{"formula": "a-InGaZnO4 (cooling rate 270 K/ps)", "case": "Ga atom (bonded to 4 O; 2.64 Å from the defect) at interstitial H (charge -1; as a hydroxyl; nearest metals Ga at 2.3 Å, Ga at 2.6 Å, In at 2.9 Å, Ga at 2.9 Å and Zn at 3.0 Å)", "xc": "HSE06 on r²SCAN geometries", "remark": "such values missed their lab check; a learned potential made the glass; metals trap two of the electrons, and in HSE06 such forms are almost never as stable as charge +1; includes a lasting rearrangement of the glass", "nuclear quadrupole coupling constant C_Q of ⁷¹Ga [MHz]": 13.3}